First-principles data

orthorhombic In1 La2 Ni2 (space group Pbam, no. 55), (110) slab, spin-paired calculation | DFT-r2SCAN | surface energy 0.9 J/m²
orthorhombic Cu1 Pt1 S2 Sb1 (space group Pnma, no. 62) | r²SCAN+rVV10 | shear modulus 38 GPa | Young's modulus 101 GPa
tetragonal Ag1 Cu1 Si1 Te4 Zn1 (space group I-4, no. 82) | DFT-HSE06 | net magnetic moment 0.0 μB per atom
LaSnSbO6 (space group P312) | DFT-HSE06 | theoretical least direct gap 5.25 eV | theoretical band gap with spin-orbit coupling 5.11 eV | density 6.16 g/cm³ | energy above competing phases -14 meV/atom
orthorhombic Be1 C7 Si4 V20 (space group Cmm2, no. 35), (110) slab | DFT-r2SCAN | surface energy 3.0 J/m²
HfZr3N4 (space group Pm-3m) | r²SCAN+rVV10 | volume 12 Å³ per atom
orthorhombic As4 Ba3 Bi1 (space group Immm, no. 71) | r²SCAN+rVV10 | volume 33 Å³ per atom
monoclinic Ge2 O7 Sr3 (space group P2_1/c, no. 14) | r²SCAN+rVV10 | bulk modulus 77 GPa
Sc4CoAs (space group Pnma) | DFT-r2SCAN (remark: the magnetic order is undecided) | largest atomic moment 0.44 μB | magnetisation 0.12 T | size of the spin polarisation at Fermi level 23 % | lead of parallel spins over the best other order 1 meV per magnetic atom
C15 ZrNi2, (311) slab, spin-paired calculation | DFT-r2SCAN | surface energy 2.1 J/m²
orthorhombic Al1 Ti4 (space group Imma, no. 74) | DFT-PBEsol | shear modulus 55 GPa | Young's modulus 142 GPa
rhombohedral Os1 Ta4 (space group R-3m, no. 166), (11-20) slab | DFT-r2SCAN | surface energy 2.8 J/m²
tetragonal Se1 Ta2 (space group P4/nmm, no. 129) | r²SCAN+rVV10 | bulk modulus 87 GPa
tetragonal Fe1 Pd6 Ta1 (space group P4/mmm, no. 123), (201) slab | DFT-r2SCAN | adsorption energy of O by r2SCAN -1.09 eV | adsorption energy of CO by r2SCAN -1.16 eV | adsorption energy of O less that of CO by r2SCAN 0.074 eV
rhombohedral Ge1 Sc2 Se1 (space group R-3m, no. 166), (10-14) slab | the study of adsorption in HSE06 (starting from r²SCAN's structures) | adsorption energy of O by HSE06 -0.663 eV
Li2FeGaO4 (space group P2/m) | DFT-r2SCAN | largest atomic moment 3.93 μB | magnetisation 0.00 T | lead of parallel spins over the best other order -11 meV per magnetic atom
cubic Cu2 Li1 (space group Fd-3m, no. 227), (100) slab | DFT-r2SCAN | surface energy 1.2 J/m²
Al2CO (space group R-3m), As on O's site | the study of a defect (r²SCAN, against HSE06's band edges) | defect's formation energy in mid-gap, under the growth that favours it 2.45 eV | defect's formation energy in mid-gap on its cheapest site, under the growth that favours it 2.45 eV
monoclinic N5 Sc6 (space group C2/m, no. 12), neutral N vacancy | DFT-r2SCAN | change of the net moment by a vacancy 0.00 μB
tetragonal C4 Mo1 Ta4 (space group I4/m, no. 87) | DFT-r2SCAN | net magnetic moment 0.0 μB per atom
monoclinic Li2 Ni1 O3 (space group C2/m, no. 12) | r²SCAN+U+rVV10, without spin-orbit coupling, over all directions | mean electron effective mass 1.91 electron masses
orthorhombic Cu1 La3 Si2 (space group Pnma, no. 62) | r²SCAN+rVV10 | formation energy -0.6 eV per atom
rhombohedral Ag8 F48 Re1 V7 (space group R-3, no. 148) | DFT-HSE06 | theoretical band gap 1.3 eV
Hf4BN3 (space group Pm-3m), (100) surface | DFT-r2SCAN | adsorption energy of whole H2 in r2SCAN -0.21 eV
orthorhombic Ca2 P2 Zn1 (space group Cmc2_1, no. 36) | DFT-r2SCAN | theoretical band gap 1.3 eV
tetragonal Mn4 Nb1 Ti5 (space group P4/mmm, no. 123), (100) slab, spin-paired calculation | DFT-r2SCAN | work function 3.8 eV
Nd4Rh7Bi6 (space group Im-3m) | DFT-r2SCAN (remark: 4f moments left out) | net magnetic moment 0.0 μB per atom
monoclinic N8 Sc3 Zr4 (space group C2/m, no. 12) | r²SCANh | theoretical band gap 0.0 eV
monoclinic In3 S5 Tl1 (space group C2/m, no. 12), neutral S vacancy | r²SCAN+rVV10 | change of the net moment by a vacancy 0.00 μB
rhombohedral Bi16 O48 Sc15 Y1 (space group R3, no. 146) | r²SCANh | volume 14 Å³ per atom
cubic Pb1 Sn7 (space group P-43m, no. 215), (210) slab | DFT-r2SCAN | surface energy 0.6 J/m²
tetragonal Ag1 Al1 Se4 Sn1 (space group I-4, no. 82) | DFT-HSE06 | theoretical least direct gap 1.98 eV | theoretical band gap with spin-orbit coupling 1.89 eV [expt.: Ag1 Al1 Se4 Sn1 (tetragonal): band gap 1.85 eV]